Calculated properties

[DFT-PBEsol] tetragonal Pt₅FeZn₄ intermetallic [P4/mmm]: energy of formation = -0.48 eV per atom
[vdW-DF-cx] tetragonal LaCuAuSn₂ intermetallic [I4̄m2]: energy of formation = -0.46 eV per atom